- tetragonal InZnIr2Co2Zr2 (P-4m2): r²SCAN magnetization M 0.00 Bohr magnetons per atom
- monoclinic Ag2NaGeF8 (P2/m): r2SCAN+rVV10 highest spin moment in any atom-centred sphere 0.30 Bohr magnetons